According to r2SCAN meta-GGA, OsWTa2 (#123) has a mass density of 18.71 g/cm3, an energy of cohesion of 8.35 eV/atom and a N(E_F) of 0.278 per eV per atom.

At the DFT (PBEsol) level, Pd2NaSi2 (#139) shows a mass density of 5.82 g/cm3 and a N(E_F) of 0.41 per eV per atom.

According to r2SCAN meta-GGA, ZnTc13Si21P (#2) has a mass density of 6.70 g/cm3, a formation energy ΔE_cp relative to the most competing phases of 33 meV per atom and an energy of cohesion of 5.65 eV/atom.

At the r2SCAN meta-GGA level, TcSc2Li (#225) shows a mass density of 4.56 g/cm3, a formation energy ΔE_cp relative to the most competing phases of 74 meV per atom, an energy of cohesion of 4.05 eV/atom and a N(E_F) of 0.51 per eV per atom.